| Formula | Space group | Method | Result |
|---|---|---|---|
| (PI3)(P3I5)(NH3)2 | P1 | HSE06 | theoretical energy gap 2.03 eV |
| Al2CaO6Te | R3, rhombohedral | r²SCAN | E_form -2.61 eV atom⁻¹ |
| I6Na2Te | R-3, rhombohedral | rev-vdW-DF2 | average volume per atom 38.4 Å3/atom |
| Au4BaO4Sr | I-4m2, tetragonal | G0W0 with spin-orbit coupling | theoretical energy gap 2.19 eV |
| AlSe3Ti | Pnma, orthorhombic | r²SCAN | ρ 4.18 g/cm^3; energy relative to competing phases 20 meV/atom; atomisation energy per atom 4.33 eV atom⁻¹; DOS at the Fermi level 0.12 per eV per atom |
| LiReO3 | R3c | PBE | net magnetic moment μ 0.00 μ_B/atom |
| Ni3O4Pd | R-3m, rhombohedral | r²SCAN+U | net magnetic moment μ 0.00 μ_B/atom |
| potassium triiodide (KI3) | I-4m2, tetragonal | PBE | ρ 3.05 g/cm^3; energy relative to competing phases 10 meV/atom; atomisation energy per atom 1.95 eV atom⁻¹ |